Calculated properties

formula; symmetry; theory; position of the reflectivity dip [nm]; R_min at the reflectivity dip [%]
Al3Ga6Co2Ba; P6/mmm; DFT-r2SCAN; 400; 55
Al2ZnPt; Cmcm; DFT-r2SCAN; 520; 51
SnAg3; I4/mmm; DFT-r2SCAN; 580; 61
ScMo4; I4/m; DFT-r2SCAN; 480; 56
Ca2Pt2In; Immm; DFT-r2SCAN; 450; 36
Ni2NbTi; P4/mmm; DFT-r2SCAN; 520; 45
AlZn3; P4/mmm; DFT-r2SCAN; 560; 75
Ga4Rh4La3; I-43m; DFT-r2SCAN; 410; 43
B11 CuTi; -; DFT-r2SCAN; 420; 45
Y5NiRh4; P4/mmm; DFT-r2SCAN; 500; 34
AuNiCaSi2; I-4m2; DFT-r2SCAN; 570; 38
GaZrHf; Fmmm; DFT-r2SCAN; 540; 44
CuY2As2; P63/mmc; DFT-r2SCAN; 400; 33
Hf8Pd3Ag; P4/mmm; DFT-r2SCAN; 420; 51
AuNbSe2; P63/mmc; DFT-r2SCAN; 510; 31
Al4Ir2NiY; R-3m; DFT-r2SCAN; 410; 38